First-principles data

## 4H-silicon carbide, hydrogen at an interstitial site adjacent to magnesium incorporated on the silicon sublattice (H_i–Mg_Si), 4H polytype, charge -1, Cs symmetry, local vibrational mode: the 2nd highest of 3, a bend or wag of H across its bond to C
PBEsol at r2SCAN's lattice results
ν_harm: 1352 1/cm

## hydroxylated α-Al2O3(0001) slab bearing 15.3 bridging OH per square nanometer of surface, band of the O-H stretch of weakly hydrogen-bonded OH bonded to two Al (the higher in wavenumber of 2 such; one mode per cell) at the reacting site after the step O-H* + SiMe2(NMe2)2 → O-SiMe2(NMe2)* + HNMe2, simulation cell of 1.4 nm²
rev-vdW-DF2 results
remark: such values missed their lab check in r2SCAN+rVV10; the product may have lower forms
ν̃_harm: 3755 1/cm

## α-cristobalite SiO2(101) with a single-silanol density of 4.9 nm⁻², band of the symmetric Mo-Cl stretch of Cl bonded to Mo (one mode per cell) at the reacting site before the step O-MoCl4* + H2O → O-MoCl3(OH)* + HCl (earlier: MoCl5 binds at O-H and loses Cl as HCl), simulation cell of 1.6 nm²
PBEsol results
remark: such values missed their lab check in r2SCAN+rVV10; less sure, as it couples to atoms that were held
ν̃_harm: 403 1/cm

## hydroxylated m-HfO2(-111) surface (OH coverage: 2.3 nm⁻² terminal, 2.3 nm⁻² bridging), band of the wag of CH2 bonded to C and S (mixed with the rock of CH3 bonded to C; one mode per cell) at the reacting site after the step OH* + EtSH → SEt* + H2O, simulation cell of 1.3 nm²
r2SCAN+rVV10 results
remark: such values missed their lab check in r2SCAN+rVV10; the product may have lower forms
ν̃_harm: 1279 1/cm

## gaseous GaCl2I, name: dichloroiodogallium
ωB97X-D3(BJ) results
harmonic frequency 1 of 6 (lowest to highest): 90 1/cm
harmonic frequency 2 of 6 (lowest to highest): 118 1/cm
harmonic frequency 3 of 6 (lowest to highest): 127 1/cm
harmonic frequency 4 of 6 (lowest to highest): 262 1/cm
harmonic frequency 5 of 6 (lowest to highest): 435 1/cm
harmonic frequency 6 of 6 (lowest to highest): 472 1/cm

## β-silicon nitride, germanium incorporated on the silicon sublattice adjacent to carbon incorporated on the silicon sublattice (Ge_Si–C_Si), charge -1, C1 symmetry, local vibrational mode: the only one found about its light atoms, mostly of atoms other than the defect's C, in a phonon gap
r2SCAN results
remark: its lab check passed, but had no case like this; the defect has a further local mode, which wasn't calculated
ν_harm: 816 1/cm
harmonic LVM frequency (defect carbon as ¹³C instead of ¹²C): 815 1/cm
harmonic wavenumber after ¹⁴N → ¹⁵N isotope substitution at an N site 1.43 Å from the defect C atom: 808 1/cm

## otherwise H-covered Si(001)-2×1, band of the antisymmetric Si-H stretch of SiH3 bonded to Si (one mode per cell) at the reacting site after the step Si2H6(g) → SiH3* + SiH3* (at neighbouring atoms of two dimers in one row (bare Si and bare Ge)), 2.4 nm² cell
rev-vdW-DF2 results
remark: the product may have lower forms
ν̃_harm: 2142 1/cm

## monoclinic zirconia, hydrogen at an interstitial site adjacent to silicon incorporated on the zirconium sublattice (H_i–Si_Zr), charge +1, C1 symmetry, local vibrational mode: the 6th highest of 6, a bend or wag of H across its bond to O
r2SCAN results
remark: may lie within the host's longitudinal optical band
ν_harm: 841 1/cm
harmonic frequency ω with an O atom 0.99 Å away from the defect's H labeled as ¹⁸O instead of ¹⁶O: 836 1/cm

## wurtzite AlN (P63mc), B on Al's site next to O on N's site, charge +1, Cs symmetry, local vibrational mode: the 2nd highest of 2
HSE06 at r2SCAN's lattice results
remark: may lie within the host's longitudinal optical band
ν_harm: 977 1/cm

## gaseous Ga(OH2), name: aquagallium
ωB97X-D3(BJ) results
harmonic frequency 1 of 6 (lowest to highest): 163 1/cm
harmonic frequency 2 of 6 (lowest to highest): 222 1/cm
harmonic frequency 3 of 6 (lowest to highest): 246 1/cm
harmonic frequency 4 of 6 (lowest to highest): 1607 1/cm
harmonic frequency 5 of 6 (lowest to highest): 3833 1/cm
harmonic frequency 6 of 6 (lowest to highest): 3942 1/cm